formula, theory, remark, "adatom adsorption energy, E_ads = E(slab+atom) − E(slab) − E(atom) [eV]"
individual B atom on the (111) surface of Cu, RPBE, not checked against measurements, -3.822
single manganese atom on the ruthenium (0001) surface covered by a full monolayer of hydrogen at fcc hollow sites, rev-vdW-DF2, the same calculation in r2SCAN+rVV10 missed its lab check on metal adatoms, -2.567
individual W atom on the (110) surface of Mo, GGA-PBEsol, the same calculation in r2SCAN+rVV10 missed its lab check on metal adatoms, -7.308
a single C adatom on W(110), RPBE, not checked against measurements, -7.729